Simulation summary

Task: estimate the DFT-PBE result for Pd2GeSi (No. 123).
Answer: density of states N(E) averaged over approximately EF ± 0.2 eV 0.481 states/eV per atom and mean magnitude of the group velocity on the Fermi surface 6.622 10⁵ m/s

Task: estimate the DFT (r2SCAN) result for ScAs (scandium monoarsenide) (No. 194) (started as wurtzite).
Answer: density of states N(E) averaged over approximately EF ± 0.2 eV 0.048 states/eV per atom and energy relative to the rock-salt phase 215.0 meV atom⁻¹

Q: What does DFT-PBE give for the Fe-Co-Pt compound Fe4Co3Pt (No. 123)?
A: The density of states N(E) averaged over approximately EF ± 0.2 eV is 0.912 states/eV per atom, the spin polarization near EF is -67.25 % and the largest single-site spin moment (m_max) is 2.811 μB.

Task: estimate the DFT (r2SCAN) result for the tungsten chromium nitride WCrN2 (No. 156) (on the lattice of WMoN2).
Answer: density of states N(E) averaged over approximately EF ± 0.2 eV 0.244 states/eV per atom, mean magnitude of the group velocity on the Fermi surface 3.631 10⁵ m/s, spin polarization near EF 38.81 % and largest single-site spin moment (m_max) 2.408 μB

Task: estimate the TPSS result for Nb2IrNiSi2 (R-3m).
Answer: density of states N(E) averaged over approximately EF ± 0.2 eV 0.415 states/eV per atom

Task: estimate the DFT-PBEsol result for Sn (elemental tin) (No. 206) (-1% uniaxial strain along [001]).
Answer: density of states N(E) averaged over approximately EF ± 0.2 eV 0.299 states/eV per atom, total energy per atom referenced to zero strain 0.510 meV atom⁻¹ and axial stress under uniaxial loading (tensile positive) -0.483 GPa

Q: What does DFT-PBEsol give for Hf4Ru2BN (P-3m1) (on the lattice of Hf4Mo2BN)?
A: The density of states N(E) averaged over approximately EF ± 0.2 eV is 0.741 states/eV per atom.

Task: estimate the revPBE result for BaFe2P2 (I4/mmm).
Answer: density of states N(E) averaged over approximately EF ± 0.2 eV 0.547 states/eV per atom